Computed values

Crystal	Space group	System	Method	Remark	Result
orthorhombic CrO3	Ama2	As on the Cr site	HSE	-	(2+/+) CTL above the VBM 1.12 eV; (2+/+) CTL below the CBM 2.29 eV; (+/0) CTL above the VBM 1.83 eV; donor ionization energy (+/0) 1.58 eV; acceptor ionization energy (0/-) 2.12 eV; (0/-) CTL below the CBM 1.29 eV
Bi4NbO8Br	Pbcn	O vacancy, site 8d at 0.09 0.43 0.81	HSE	further charges may be stable; By its imaginary polar vibration the perfect crystal would distort at 0 K, and these numbers are for the undistorted form	(2+/+) CTL above the VBM 2.77 eV; (2+/+) CTL below the CBM 0.02 eV; (+/0) CTL above the VBM 2.79 eV; donor ionization energy (+/0) 0.00 eV
orthorhombic ordered ZnTe0.8S0.2	Imm2	F on the S site	DD-RSH-CAM	-	(+/-) CTL above the VBM 1.36 eV; (+/-) CTL below the CBM 1.00 eV
monoclinic Al4Sc2Ba6O15	P2/c	N on the O site, site 2e at 0 0.72 0.25	HSE	-	(3+/2+) CTL above the VBM 0.87 eV; (3+/2+) CTL below the CBM 4.50 eV; (2+/+) CTL above the VBM 1.96 eV; (2+/+) CTL below the CBM 3.41 eV; (+/0) CTL above the VBM 2.01 eV; donor ionization energy (+/0) 3.36 eV
wurtzite GaN	P63mc	As on N's site next to Mg on Ga's site	r²SCAN	As_N–Mg_Ga can rearrange into a lower defect	acceptor ionization energy (0/-) 0.86 eV
rocksalt PbSe	-	Pb vacancy	r2SCAN+rVV10 with HSE06 band edges	-	acceptor ionization energy (0/-) 0.00 eV; (0/-) CTL below the CBM 0.72 eV; (-/2-) CTL above the VBM 0.00 eV; (-/2-) CTL below the CBM 0.72 eV
monoclinic ordered Ga0.125Al0.875N	Cm	Si on the Ga site	HSE	-	(+/0) CTL above the VBM 5.17 eV; donor ionization energy (+/0) 0.06 eV
monoclinic YSeO3F	P21/m	N on the O site, site 2e at 0.08 0.25 0.48	HSE	-	(+/0) CTL above the VBM 2.05 eV; donor ionization energy (+/0) 3.44 eV; acceptor ionization energy (0/-) 2.46 eV; (0/-) CTL below the CBM 3.04 eV
monoclinic Al2Ca3N4	C2/c	O on the N site, site 8f at 0.16 0.07 0.58	r2SCAN with HSE06 band edges	-	(+/0) CTL above the VBM 3.69 eV; donor ionization energy (+/0) 0.06 eV
zincblende GaAs	F-43m	Sn–Te complex (Sn(Ga)–Te(As))	r²SCAN	-	(2+/0) CTL above the VBM 0.93 eV
hexagonal La2O3	P-3m1	Cr on La's site	HSE	-	acceptor ionization energy (0/-) 3.40 eV; (0/-) CTL below the CBM 1.88 eV; (-/2-) CTL above the VBM 4.38 eV; (-/2-) CTL below the CBM 0.90 eV; (2-/3-) CTL above the VBM 4.67 eV; (2-/3-) CTL below the CBM 0.61 eV
monoclinic Ca5SrO6	C2/m	Ho on the Ca site, site 2d at 0 0.5 0.5	r2SCAN with HSE06 band edges	4f levels left out	(+/0) CTL above the VBM 5.16 eV; donor ionization energy (+/0) 0.03 eV
4H-SiC	P63mc	Si on C's site next to interstitial C	HSE	Si_C–C_i(+4) has rearranged away from the named sites; Si_C–C_i(+4) may not be converged; Si_C–C_i(+2) has rearranged away from the named sites	(4+/2+) CTL above the VBM 1.17 eV; (4+/2+) CTL below the CBM 1.97 eV
c-Si	-	Te–O complex (Te(Si)–O(i))	HSE	-	(2+/+) CTL above the VBM 0.78 eV; (2+/+) CTL below the CBM 0.36 eV; (+/0) CTL above the VBM 1.05 eV; donor ionization energy (+/0) 0.09 eV
β-Ga2O3	C2/m	Ca on Ga's site next to Li on Ga's site	HSE	-	acceptor ionization energy (0/-) 1.65 eV; (0/-) CTL below the CBM 2.54 eV; (-/2-) CTL above the VBM 2.20 eV; (-/2-) CTL below the CBM 1.99 eV; (2-/3-) CTL above the VBM 2.60 eV; (2-/3-) CTL below the CBM 1.59 eV
double perovskite Ca3TeO6	-	Ca self-interstitial	r2SCAN with HSE06 band edges	further charges may be stable	(2+/0) CTL above the VBM 3.73 eV; (2+/0) CTL below the CBM 1.72 eV
tetragonal MgAg2SiTe4	I-42m	interstitial H atom	r2SCAN+rVV10 with HSE06 band edges	-	(+/-) CTL above the VBM 0.51 eV; (+/-) CTL below the CBM 0.91 eV
NaPO3	P-1	Cl on O's site, site 2i at 0.13 0.73 0.51	r2SCAN with HSE06 band edges	-	(+/-) CTL above the VBM 4.40 eV; (+/-) CTL below the CBM 2.80 eV
tetragonal Be2GeSiAs4	I-4	Fe on the Ge site	r2SCAN with HSE06 band edges	-	acceptor ionization energy (0/-) 0.34 eV; (0/-) CTL below the CBM 0.92 eV
triclinic C8H14ClGaN6S2	P-1	Cl vacancy	HSE	-	(+/0) CTL above the VBM 1.23 eV; donor ionization energy (+/0) 1.04 eV
cubic La2SrO4	Fd-3m	Cr on the La site	r2SCAN with HSE06 band edges	-	acceptor ionization energy (0/-) 3.93 eV; (0/-) CTL below the CBM 1.22 eV; (-/3-) CTL above the VBM 4.76 eV; (-/3-) CTL below the CBM 0.38 eV
rhombohedral InF3	R-3c	Mg on the In site	HSE	further charges may be stable	acceptor ionization energy (0/-) 1.16 eV; (0/-) CTL below the CBM 5.29 eV
alpha-Al2O3	-	C–C complex (C(Al)–C(O))	HSE	the host may rearrange around C_Al–C_O(+4); a level of C_Al–C_O may be missing	(4+/3+) CTL above the VBM 1.47 eV; (4+/3+) CTL below the CBM 6.64 eV
rhombohedral SrC2O2N2	R3c	O vacancy, site 18b at 0.17 0.42 0.54	DD-RSH-CAM	further charges may be stable	(2+/+) CTL above the VBM 1.24 eV; (2+/+) CTL below the CBM 6.04 eV; (+/0) CTL above the VBM 3.17 eV; donor ionization energy (+/0) 4.11 eV; (0/2-) CTL above the VBM 6.25 eV; (0/2-) CTL below the CBM 1.04 eV
orthorhombic SiSe2	Ibam	F on the Se site	DD-RSH-CAM	-	(+/0) CTL above the VBM 1.67 eV; donor ionization energy (+/0) 1.81 eV; acceptor ionization energy (0/-) 2.38 eV; (0/-) CTL below the CBM 1.10 eV
tetragonal SnBe2GeP4	I-4	Sm on the Sn site	HSE	further charges may be stable; 4f levels left out	(+/-) CTL above the VBM 0.23 eV; (+/-) CTL below the CBM 1.40 eV
orthorhombic VMgCuO4	Cmcm	Mg-on-Cu antisite	HSE	further charges may be stable	(+/0) CTL above the VBM 1.26 eV; donor ionization energy (+/0) 1.38 eV
La2SiO4Se	Pbcm	N on O's site, site 8e at 0.45 0.23 0.62	HSE	-	(+/-) CTL above the VBM 0.62 eV; (+/-) CTL below the CBM 3.13 eV
triclinic TaI2Cl3	P-1	Mo on the Ta site	r2SCAN+rVV10 with HSE06 band edges	-	(+/0) CTL above the VBM 0.48 eV; donor ionization energy (+/0) 1.96 eV; acceptor ionization energy (0/-) 1.56 eV; (0/-) CTL below the CBM 0.88 eV
pyrite-type MgTe2	Pa-3	Br on the Te site	r2SCAN+rVV10 with HSE06 band edges	-	(+/0) CTL above the VBM 0.17 eV; donor ionization energy (+/0) 1.65 eV; acceptor ionization energy (0/-) 0.94 eV; (0/-) CTL below the CBM 0.88 eV
h-BN	P63/mmc	Sr on B's site	DD-RSH-CAM	-	(+/0) CTL above the VBM 2.10 eV; donor ionization energy (+/0) 4.64 eV; acceptor ionization energy (0/-) 3.10 eV; (0/-) CTL below the CBM 3.64 eV
tetragonal ordered BeSe0.5S0.5	I-42d	Be self-interstitial	r2SCAN with HSE06 band edges	further charges may be stable	(2+/0) CTL above the VBM 2.84 eV; (2+/0) CTL below the CBM 0.86 eV